rock-salt RbCl, (001) facet, film thickness 9.8 Å by DFT-LDA (remark: doubtful: it includes the strain energy of another functional's geometry) -> surface energy 0.17 J/m²
ferroelectric LiNbO3 in R3c, No. 161, (11-20) facet, film thickness 5.1 Å by DFT (PBE) (remark: doubtful: it includes the strain energy of another functional's geometry) -> surface energy 0.73 J/m²